formula; space group; case; functional; remark; result
amorphous SiO2 with one OH group to six Si (modelled as Si36O75H6); -; reaction Si-O + H2S → Si-SH + H-O of one molecule with one Si-O bond, at one 1.61 Å bond picked for a low product, with the attacked Si bonded to 4 O, and the leaving O to 2 Si at an angle of 141° to the bond; rev-vdW-DF2 on r2SCAN+rVV10 geometries; "barely checked against measurements; the glass is a bond-switching model; probably about 0.2 eV too low, to judge by coupled cluster on molecules"; "transition-state energy (relative to the free gas and the empty glass) 1.29 eV; activation barrier (from the molecule's lowest state beside the bond) 1.50 eV"
layer of (001)-oriented m-HfO2 with an amorphous SiO2 underlayer; -; "interstitial H (charge -1; 0.4 Å into the monoclinic HfO2 from the interface; nearest its centre are H at 0.0 Å, Hf at 1.9 Å and Hf at 2.0 Å) in a stack"; PBEsol on HSE06 geometries; "atoms' shifts narrowly missed their lab check; one small model of the interface"; "initial-state O 1s binding-energy shift caused by the defect (one atom 3.4 Å from the defect's centre) -0.35 eV; initial-state Si 2p binding-energy shift caused by the defect (one atom 3.5 Å from the defect's centre) -0.37 eV; initial-state O 1s binding-energy shift caused by the defect (one atom 3.6 Å from the defect's centre) -0.27 eV; initial-state Hf 4f binding-energy shift caused by the defect (one atom 3.6 Å from the defect's centre) -0.32 eV"
polar Pca2₁ phase of HfO2 with 6.25 cat.% Sc and compensating vacancies on 1.56% of O sites; -; polar-phase (001) in-plane lattice, ε∥ = +1%, this phase in its lowest-energy epitaxial orientation, single quasirandom Hf30Sc2O63 supercell; HSE06 on r2SCAN+rVV10 geometries; not checked against measurements; "highest filled level relative to the polar Pca21 film's (aligned at the anions) -0.01 eV; lowest empty level relative to the polar Pca21 film's (aligned at the anions) 0.02 eV"
amorphous TiO2; -; one N2 molecule, at one cell's lowest site, centred 2.24 Å from the nearest atom of the undisturbed glass, closest contact N to Ti 2.36 Å; r2SCAN+rVV10; "not checked against measurements; a learned potential made the glass; bonds of the glass change"; "solution energy (from the free gas, negative if bound) 1.22 eV; zero-point correction to the solution energy 0.08 eV"
Hf_Mo + H adatom pair in a suspended 2H-MoTe2 monolayer; -; -; HSE06; "the same atoms are lower as another defect; such sites, shapes and spins missed their lab check"; "Bader charge of the Hf atom (charge 0) 1.66 e; distance from the H atom to its nearest neighbour, Te (charge 0) 1.85 Å; Bader charge of the H atom (charge 0) -0.27 e; net spin moment (charge -1) 0.0 μB; distance from the Hf atom to its nearest neighbour, H (charge -1) 1.97 Å; Bader charge of the Hf atom (charge -1) 1.65 e"
dissociation of adsorbed SiHCl3 into adsorbed SiHCl2 and Cl on Ni/Si-terminated NiSi(010) (b < a < c setting); -; -; r2SCAN+rVV10//rev-vdW-DF2; the same calculation in rev-vdW-DF2 missed its lab check; "activation barrier from the adsorbed reactant 0.30 eV; energy of the transition state relative to the gas-phase reactant -0.94 eV"
the reaction CHCHCCH* + O* → CHCCHC* + OH* on Ir(100); -; -; optB88-vdW//rev-vdW-DF2; not checked against measurements; reaction energy (each species adsorbed separately) 0.20 eV
amorphous ternary oxide containing indium and gallium in a mole ratio of 1 to 5; -; "Ga atom (with a share of the trapped electrons; neighbours O at 1.86, 1.89 and 1.91 Å; nearest metal Ga at 2.38 Å; 1.63 Å from the defect) at an O vacancy holding one H (charge -1; as H on metal; the missing O was bonded to 1 In and 2 Ga; nearest metals Ga at 1.4 Å, Ga at 1.6 Å, In at 2.4 Å, Ga at 2.8 Å and Ga at 3.4 Å)"; HSE06 ΔSCF on r2SCAN geometries; "not checked against measurements; a learned potential made the glass; metals trap two of the electrons, and in HSE06 such forms are almost never as stable as charge +1; without the cell's charged background, about 0.2 eV higher per unit of positive charge"; core-level Ga 2p binding-energy shift (relative to its element's mean in the defect-free film) -0.66 eV
silanol-terminated SiO2(101) in the α-cristobalite structure, αOH = 4.9 OH/nm² (single silanols only); -; "reaction O-Mg(C5H5)* + O3 → O-Mg(C5H5O3)* (oxidant's insertion; following O-H* + MgCp2 → O-Mg(C5H5)* + CpH; the grafted Mg is bonded to one O and one OH of the surface), slab model with a 1.63 nm² lateral cell"; rev-vdW-DF2//r2SCAN+rVV10; "not checked against measurements; a barrierless path may exist; a higher saddle may lie on the way; a spin crossing wasn't calculated; its electronic state is in doubt; one determinant describes ozone poorly; other bonds change too; the saddle covers only part of the step; the saddle may be that of another motion"; "reverse barrier (largest rise from a minimum to a saddle) 0.89 eV; overall barrier (largest rise from any state to a later one) 0.00 eV"
one Pb atom on suspended single-layer h-BN with a 21.8° tilt GB made of 5-7 rings, N-N bonded; -; at the site where it settles coming from above; r2SCAN+rVV10; this method missed its lab check; height above the sheet's mid-plane 2.22 Å
Al3Ir; P63/mmc; free-standing (0001) slab, 1.93 nm thick,, 15 atomic layers thick, Al outermost and Al/Ir second on each side, 1.32 Å apart before relaxation, current in the [11-20] direction at 300 K; RPBE on rescaled r2SCAN geometries; not checked against measurements; "ballistic conductance per width 8.56 G₀/nm; ballistic conductance per cross-sectional area 0.339 ×10¹⁵ S/m²; ratio to the bulk's ballistic conductance per area 1.31; ratio to the bulk's conductivity (at the same constant relaxation time) 1.39; share of the ballistic conductance in the majority spin channel 61 %"
the aqueous equilibrium [Ir(H2O)6]³⁺ + C3H3N2⁻ ⇌ [Ir(C3H4N2)(OH)(H2O)4]²⁺ + H2O; -; ligand, in any protonation state: imidazole; PBE0-D3(BJ)/SMD//B3LYP-D4 with no outer waters; "the same calculation in ωB97M-V/SMD missed its lab check; the method's mean absolute error on like measurements is 10.0 log units"; log10 of the binding constant at 25 °C 36.4
hydrogen–oxygen-vacancy complex in the vicinity of the Si(001)–HfO2 interface; -; in amorphous HfO2, 1.1 Å from interface 1, where the upper (001) face of Si meets HfO2; TASK; "one site in one model; shallow levels aren't counted; includes a wider rearrangement of the stack; its depth differs with its charge"; "stable charge with the Fermi level at the VBM of Si 1 e; stable charge with the Fermi level at the CBM of Si -1 e"
a regular Si-O bond near the interface of SiO2 on the polar faces of Al0.25Ga0.75N; -; 1.6 Å into the amorphous SiO2 from interface 1, the metal face, (0001), of Al0.25Ga0.75N against SiO2, total charge 0, reaction: Si-O + HF → Si-F + H-O; r2SCAN + transition-state theory with a kT/h prefactor; "one path at one site in one model; may include a change elsewhere in the stack; not checked against measurements"; "log10 of the zero-point-corrected forward rate per second (at 125 °C) -8.1; log10 of the zero-point-corrected forward rate per second (at 400 °C) 0.7; log10 of the zero-point-corrected reverse rate per second (at 125 °C) -21.6; log10 of the zero-point-corrected reverse rate per second (at 400 °C) -7.3"
gas-phase abstraction Rh(EtCp)(cod) + OH → Rh(cyclo[C(CH2CH2)CHCHCHCH])(cod) + H2O; -; cod: 1,5-cyclooctadiene; r2SCAN-D4//ωB97X-D3(BJ); the same calculation in ωB97M-V missed its lab check on transition metals' reaction enthalpies; reaction enthalpy at 298 K -75.8 kJ/mol
hafnium oxide (HfO2); Pca21; H_i-Ti_Hf, charge +2, spin 1/2, about C1 symmetry, nucleus: O with 3 Hf at 2.01 to 2.20 Å, 4.97 Å from the atom with the most spin; r2SCAN on HSE06 geometries; the electron may be partly the host's own; "quadrupole coupling eQVzz/h of ¹⁷O 1.69 MHz; net spin on the atom (in its Voronoi cell) 0.025 electrons"